KLaIn2Br6 (space group R3) by HSE06 → calculated electronic band gap 4.12 eV
Hf2RuCu (space group Fm-3m) by PET-OMat-S (machine-learned potential) → formation energy per atom -0.41 eV per atom